Q: What does r2SCANh give for tetragonal Li₂Ta₂OSeF₈ [P4/n]?
A: The ΔEf is -3.14 eV atom⁻¹.

Task: estimate the r2SCAN meta-GGA result for orthorhombic Hf₂O [Pnnm].
Answer: ΔEf -1.88 eV atom⁻¹

Q: What does r2SCAN+U give for Cu3O4 [P4/m]?
A: The mean atomic volume is 12.5 Å³/atom.

Q: What does strained cells' levels (r2SCAN, without spin-orbit coupling) give for trigonal Sb₂Te₃ [P3̄m1] (temperature: 600, bands: hse06, carriers: holes, doping: 19)?
A: The valence-band deformation potential is 6.2 eV.

Q: What does r2SCAN meta-GGA give for cubic Zn₄Be₃Si₃O₁₃ [P4̄3n]?
A: The dn_avg/dP is -0.36 10⁻³ per GPa, the largest stress-optical coefficient is 4.19 per TPa, the maximum acousto-optic figure of merit M2 for longitudinal waves is 0.31 10⁻¹⁵ s³/kg and the highest value of the Brillouin figure n⁷p²/(ρv) is 2.4 10⁻⁹ m² s/kg.

Task: estimate the DD-r2SCANH with spin-orbit coupling result for rhombohedral NaSnCl₃ [R3c].
Answer: theoretical VBM–CBM gap 5.43 eV

Task: estimate the r2SCAN+rVV10 result for monoclinic LiGaGe₂Si₅As₂ [Cm].
Answer: calculated density 3.73 g/cm³ and energy of cohesion 4.07 eV atom⁻¹

Task: estimate the an independent-particle absorption spectrum (r2SCAN+rVV10, shifted to HSE06's gap) result for cubic Tl₃TaTe₄ [I4̄3m].
Answer: Δn(ω→0) in the IPA 0.000, spread of the absorption onset energy E_onset between polarisations 0.00 eV, static refractive index in the independent-particle approximation 3.09, high-frequency dielectric constant ε∞ in the independent-particle approximation 9.55, theoretical maximum solar cell efficiency for a film 50 nm thick 11.2 % and theoretical absorption onset offset E_onset − Eg 0.24 eV